Calculated properties

| crystal | space group | system | theory | V/N [Å3/atom] |
|---|---|---|---|---|
| rhombohedral GeBiSbTe4 | R3m | uniaxial [1-100] strain of -1.2% | rev-vdW-DF2 | 31.7 |